Calculated properties

orthorhombic Sc6Fe2Al [Immm] was studied in r2SCAN, with a core hole, where its mean Sc 2p3/2 binding energy with a core hole equals 398.23 eV and its range of the Sc 2p3/2 binding energies over the sites equals 0.17 eV.